Simulation summary

RhAg2KF6 (space group R-3), at the lattice parameters of RbAg2RhF6 by PBEsol → calculated Eg (direct) 1.479 eV
Zn3NbTi2 (space group P4/mmm) by PBEsol → room-temperature resistivity 23 μΩ-cm
ZnSc2O (space group R3m), on the lattice of MgSc2O by HSE06 → lowest q = 0 optical phonon frequency ν_opt (minus sign if imaginary) 85.48 cm-1
SnTi2PbSrO8 (space group Cm) by r²SCAN-L → calculated energy band gap 2.3 eV